Task: estimate the DFT-r2SCAN result for BaAu₂VSe₄ in I222.
Answer: formation energy -0.90 eV per atom

Q: What does DFT-PBEsol give for Pd₅Ag₂Cu₂Sn₃ in Imm2?
A: The formation energy is -0.30 eV per atom.

Task: estimate the DFT-PBEsol result for Pb₄SnS₂Se₃ in Cm (remark: doubtful: it relaxed to a cell whose proportions differ from the given one's by over 8%).
Answer: formation energy -0.53 eV per atom

Task: estimate the MACE-MPA-0 (machine-learned potential) result for Zr₃Fe₂Au in P4/mmm.
Answer: formation energy -0.29 eV per atom

Task: estimate the DFT-r2SCAN result for Ba₂YNbO₆ in Fm-3m.
Answer: formation energy -3.45 eV per atom

Q: What does r2SCAN+rVV10 give for h-YInO₃?
A: The formation energy is -2.92 eV per atom.

Task: estimate the DFT-HSE06 result for LaB₄C₄ in P-6m2.
Answer: formation energy -0.12 eV per atom

Q: What does DFT-PBEsol give for Ta₂Te₃ in P2₁/m (remark: doubtful: the cell's symmetry or starting geometry may have kept it from a lower structure)?
A: The formation energy is -0.29 eV per atom.

Q: What does HSE06+D3(BJ) give for a 2D form of TiSn₂Pt₂Se₁₀ in C2/m (1 monolayer) (remark: doubtful: it includes the strain energy of another functional's geometry)?
A: The formation energy is -0.44 eV per atom.

Task: estimate the mBEEF result for Be₂Cd₃SSe₄ in Imm2 (remark: doubtful: it includes the strain energy of another functional's geometry).
Answer: formation energy -0.72 eV per atom

Task: estimate the DFT-PBEsol result for BiAlTe₃ in P2₁/m.
Answer: formation energy -0.21 eV per atom

Task: estimate the DFT (LDA) result for RuIrO₄ in Cmmm (remark: doubtful: it includes the strain energy of another functional's geometry).
Answer: formation energy -1.35 eV per atom

Task: estimate the r2SCAN+rVV10 result for PtSe₂ in R-3m.
Answer: formation energy -0.44 eV per atom

Task: estimate the MACE-MPA-0 (machine-learned potential) result for MoCoNi₂ in Cmcm.
Answer: formation energy -0.06 eV per atom

Task: estimate the DFT-PBEsol result for Ru2Co3 in Immm.
Answer: formation energy 0.15 eV per atom

Task: estimate the DFT-PBEsol result for Sc₃FeAg₂ in Cmmm.
Answer: formation energy -0.24 eV per atom